Calculated properties

| formula | space group | method | volumetric mass density [g cm⁻³] | E_coh [eV/atom] |
|---|---|---|---|---|
| GdBO3 | P2_1/c | DFT-PBE | 7.03 | 6.72 |